Computed values

Within r²SCAN+rVV10, Ag$_{2}$CdSiSe$_{3}$S [No. 8] is found to have a bulk modulus of 55 GPa. Within r²SCAN+rVV10, Ga$_{2}$Si$_{2}$O$_{7}$ [No. 15] is found to have a bulk modulus of 132 GPa.